Simulation summary

We ran PBEsol on CoNiInSb (Pmn21) and found that its lattice parameter a is 3.930 Å, its b-axis lattice constant is 6.012 Å, its length of lattice vector c is 5.314 Å, its density ρ is 9.370 g/cm³ and its mean distance to the closest neighbouring atom is 2.544 Å.
We ran PBEsol on NiW8 (I4/mmm) and found that its E_form is 0.14 eV atom⁻¹.
We ran r2SCAN+D4 on silver aluminum disulfide (AgAlS2) (Amm2) (in the unit cell of AgAlSe2) (remark: doubtful: a control may not isolate what it is meant to, or may not be quite as described) and found that its reflectance at 589 nm is 18.80 %, its optical constant n at 589 nm is 2.476, its optical extinction coefficient at a wavelength of 589 nm is 0.338, its optical constant n at 193 nm is 2.232 and its optical extinction coefficient at a wavelength of 193 nm is 1.335. Experiment gives unstrained AgAlS2 (chalcopyrite, I-42d) a refractive index of 2.3.
When Li7Mn5O12 (P2/m) (-2% biaxial strain in the (100) plane) is calculated with r2SCAN (remark: doubtful: the run may have ended in a false, metastable or unconverged electronic or spin state), the net magnetization is 0.66 μ_B/atom.